DFT results

* adsorbate-free Cu(100) surface, ordered monolayer of the thiol C12H23F3S (R-SH → RS* + ½ H2, R = 12,12,12-trifluorododecyl), grafting density 4.51 molecules/nm², 2 per simulation cell: BEEF-vdW on rev-vdW-DF2 geometries (remark: not checked against measurements) bare-substrate work function 4.73 eV
* adsorbate-free Mo(110) surface, ordered monolayer of the thiol C6H6S (R-SH → RS* + ½ H2, R = phenyl), grafting density 3.58 molecules/nm², 1 per simulation cell: optB88-vdW on rev-vdW-DF2 geometries (remark: not checked against measurements; noisy by about 0.05 eV) bare-substrate work function 4.86 eV